First-principles data

[GGA-PBE] rutile-type silica (remark: doubtful: it includes the strain energy of another functional's geometry): energy difference ΔE with respect to the P3221 phase = 178.1 meV atom⁻¹
[GGA-PBE] argutite (germania) (remark: doubtful): energy difference ΔE with respect to the P3221 phase = -31.98 meV atom⁻¹